| crystal | space group | system | functional | remark | activation energy for diffusion with a frozen-in vacancy concentration [eV] |
|---|---|---|---|---|---|
| TaC | Fm-3m | Fe migration by the vacancy mechanism, on C's site, paired with a vacancy of C | optB86b-vdW on r2SCAN geometries | the same calculation in r2SCAN missed its lab check | 2.28 |
| Ti3SiC2 | P63/mmc | Cd migration by the vacancy mechanism, on Si's site, paired with a vacancy of Si | RPBE on r2SCAN geometries | the same calculation in r2SCAN missed its lab check | 0.78 |
| NbC (niobium(IV) carbide) | No. 225 | Ge diffusing by the vacancy mechanism, substituting for C, as a complex with a vacant C site | optB86b-vdW on r2SCAN geometries | the same calculation in r2SCAN missed its lab check | 3.26 |
| TiC (titanium monocarbide) | No. 225 | Li diffusing by the vacancy mechanism, substituting for Ti, as a complex with a vacant Ti site | r2SCAN meta-GGA | this method missed its lab check; a lower path may be missing | 3.41 |
| RhSi | Pnma | Sn migration by the vacancy mechanism, on Si's site, paired with a vacancy of Si, axes b < a < c | optB86b-vdW on r2SCAN geometries | the same calculation in r2SCAN missed its lab check | 1.08 |
| NbN (niobium mononitride) | No. 187 | Ge diffusing by the vacancy mechanism, substituting for N, as a complex with a vacant N site | PBEsol on r2SCAN geometries | the same calculation in r2SCAN missed its lab check; a structure wasn't relaxed in its final electronic state | 3.21 |
| Ru2Al3 | I4/mmm | Ni migration by the vacancy mechanism, on Ru's site, paired with a vacancy of Ru | RPBE on r2SCAN geometries | the same calculation in r2SCAN missed its lab check; an upper bound | 2.83 |
| RuSi (ruthenium monosilicide) | No. 221 | Y diffusing by the vacancy mechanism, substituting for Ru, as a complex with a vacant Ru site | r2SCAN meta-GGA | this method missed its lab check; may not be converged with the cell's size; an upper bound | 2.51 |